Calculated properties

r2SCAN+rVV10 run on tetragonal CaSr₂SbN (P4/mmm, #123) finished: electron effective mass m* = 0.23 mₑ
r2SCAN+U run on triclinic W₃Bi₁₇O₃₃ (P1, #1) finished: electron density-of-states effective mass = 2.3 mₑ, N_c at room temperature = 8.6e+19 cm⁻³, energy separation to the next conduction band of the same spin = 0.12 eV, ΔE from CBM to opposite-spin CBM = 0.01 eV, effective mass (holes) = 4.6 mₑ, hole DOS mass m_dh = 4.1 mₑ
r2SCAN meta-GGA run on tetragonal PtMnHf₂ (P4/mmm, #123) finished: enthalpy of formation = -0.60 eV per atom
r2SCAN meta-GGA run on tetragonal Ta₃Ca₂Li₂O₁₀ (I4/mmm, #139) finished: unscreened Drude plasma energy = 2.54 eV, minimum unscreened ħω_p over polarizations = 0.18 eV, lowest bulk plasmon energy = 1.70 eV, energy width of the transparent range above the plasmon = 3.17 eV, opaque-surface solar absorptance α_sol = 70 %, luminous transmittance of a 10 nm thick film = 97 %
r2SCAN meta-GGA run on Ca2VN3 (Cmc21) finished: single-crystal elastic constant C11 = 175 GPa, single-crystal elastic constant C12 = 99.9 GPa, single-crystal elastic constant C13 = 70.6 GPa, single-crystal elastic constant C22 = 180 GPa, single-crystal elastic constant C23 = 83.6 GPa, single-crystal elastic constant C33 = 137 GPa
r2SCAN meta-GGA run on tetragonal Ru₃Zr₂Yb (P4/mmm, #123) finished: Bader partial charge averaged over Yb sites = 1.30 e, Bader partial charge averaged over Zr sites = 1.55 e, Bader partial charge averaged over Ru sites = -1.47 e
HSE06 hybrid DFT run on monoclinic ZrMn₂Tl₂Se₄ (C2/m, #12) finished: calculated minimum direct energy gap = 0.30 eV
r2SCAN meta-GGA run on Cs4NaAu3 (Pmm2) finished: enthalpy of formation = -0.25 eV per atom